DFT results

DFT (r2SCAN) gives N at the Σ3 STGB (boundary plane (111), tilt axis [1-10]) in bcc Mo (interstitial site, solute coverage 5.82 atoms/nm²) a closest N-Mo approach of 2.09 Å, a Q<sub>Bader</sub> of solute N of -1.52 e and a change in grain boundary normal expansion with respect to the clean boundary of 0.14 Å.